Calculated properties

tetragonal copper zinc gallium telluride CuZn2GaTe4 (I-42m, no. 121) by derived from AFQMC on cohesion (with the RPA's size correction) => cohesive energy gain due to electron correlation 1.37 eV per atom
orthorhombic potassium sodium antimonide K2NaSb (Cmcm, no. 63) by derived from AFQMC on cohesion (with the RPA's size correction) => cohesive energy gain due to electron correlation 0.970 eV per atom
Ba3(PO4)2 (R-3m) by derived from AFQMC on cohesion (with the RPA's size correction) => cohesive energy gain due to electron correlation 2.04 eV per atom
NaSi2N3 (Cmc21) by derived from AFQMC on cohesion (with the RPA's size correction) => cohesive energy gain due to electron correlation 2.04 eV per atom